DFT results

- AlN(0001), with NH2 on three in four of the top Al atoms and NH3 on the rest, reaction Ru(tmm)(CO)3 → Ru(tmm)(CO)2* + CO (Ru(tmm)(CO)3 = tricarbonyl(trimethylenemethane)ruthenium), 1.00 nm² cell, gas at 10 Pa: transition-state theory on optB88-vdW//r²SCAN+rVV10 (remark: not checked against measurements; the polar slab has an unscreened field) Arrhenius activation energy of desorption of the gaseous product (250 °C) 0.14 eV, log10 of the rate constant of desorption of the gaseous product in s⁻¹ (250 °C) 12.2
- SiH2I2 adsorbed on the α-quartz SiO2 (0001) surface (9.7 geminal silanols nm⁻²), coverage 0.70 per nm², intact: RPBE-D3//r²SCAN+rVV10 (remark: the same calculation in r2SCAN+rVV10 missed its lab check) adsorption energy (negative if bound) -0.39 eV
- loss of one H atom from adsorbed CH3CH(CH3)O to the Ru(0001) surface, leaving CH3C(CH3)O* and H*: optB88-vdW//rev-vdW-DF2 (remark: the same calculation in rev-vdW-DF2 missed its lab check) activation barrier from the adsorbed reactant 0.86 eV
- Mo2C (dimolybdenum carbide) [No. 60]: rev-vdW-DF2 shortest C-C distance 2.998 Å, shortest C-Mo distance 2.098 Å, shortest Mo-Mo distance 2.872 Å
- SrIrIn4 [No. 51], r2SCAN structure, axes b < c < a: r²SCAN + Boltzmann transport with a constant mean free path (remark: not checked against measurements) transverse orbital magnetoresistance Δρ/ρ (averaged over three axes, with field times mean free path at 100 T nm) 1.7 %, transverse orbital magnetoresistance Δρ/ρ (averaged over three axes, with field times mean free path at 1000 T nm) 51 %, longitudinal orbital magnetoresistance Δρ/ρ (averaged over three axes, with field times mean free path at 100 T nm) 0.51 %, longitudinal orbital magnetoresistance Δρ/ρ (averaged over three axes, with field times mean free path at 1000 T nm) 9.1 %
- wurtzite gallium(III) nitride [No. 186], Mo interstitial (Mo_i), net spin 2 μB at charge +2 and 1 μB at charge +1: HISS (remark: the carrier changes its orbital on the way; such barriers missed their lab check, and real ones can be far lower) classical capture barrier from the configuration-coordinate curves (electron capture at charge +2) 0.11 eV, Marcus capture barrier (electron capture at charge +2) 0.08 eV, Marcus capture barrier (hole capture at charge +1) 1.58 eV
- the reaction NH2NH* → NHNH* + H* on Mo/N-terminated β-Mo2N(001): harmonic transition-state theory on RPBE//rev-vdW-DF2 log10 of the forward rate constant in s⁻¹ (200 °C) 5.3, log10 of the forward rate constant in s⁻¹ (300 °C) 6.6, log10 of the forward rate constant in s⁻¹ (400 °C) 7.6, log10 of the backward rate constant in s⁻¹ (300 °C, per site at unit coverages) -0.2
- porous organosilicate glass (SiCOH) with two methyl groups to three Si (modelled as Si27C18O45H54), one H2 molecule, at one cell's bottleneck, centred 2.85 Å from the nearest atom of the undisturbed glass, closest contact H to H 2.73 Å: r²SCAN+rVV10 (remark: the glass is a bond-switching model; the gas only turns or shifts at the saddle; a lower path may be missing; the top is approximate, as no saddle converged) length of the hop over the barrier 0.2 Å, largest net move of an atom of the glass in the hop over the barrier 0.1 Å, barrier of that single hop from its shallower side (at coarser settings) 0.04 eV, barrier of that single hop from its deeper side (at coarser settings) 0.05 eV